Computed values

Calculations on Ti2Al3 [P4/m] with HSE yield a computed band gap of 0.00 eV. With HSE03, we obtain for a (100)-oriented CrGeO4 surface [I4_1md] (9.3 Å film) (remark: doubtful) a computed band gap of 0.69 eV.